First-principles data

Cd3Se2Te2Zn (Pm, No. 6), neutral vacant Cd site (VCd) (site 3 of 3), 32-atom supercell; DFT-r2SCAN (remark: doubtful: the moment doesn't fit the electron count, so bands are partly filled on this k-mesh); computed widest gap near the Fermi level 0.865 eV; computed gap between filled and empty levels 0.000 eV
RbSTl (P3m1, No. 156); r2SCAN+D4; computed widest gap near the Fermi level 1.857 eV; computed gap between filled and empty levels 1.857 eV
AlIn4Sb5 (I-4, No. 82), Ti dopant on an Al site (TiAl), 1 out of 4; DFT-HSE06 (remark: doubtful: the run may have ended in a false, metastable or unconverged electronic or spin state); computed widest gap near the Fermi level 0.807 eV; computed gap between filled and empty levels 0.158 eV; largest spin moment on one atom 0.030 μB
Ag3AsS4 (I-42m); PBEsol+D3(BJ); computed widest gap near the Fermi level 0.454 eV; computed gap between filled and empty levels 0.454 eV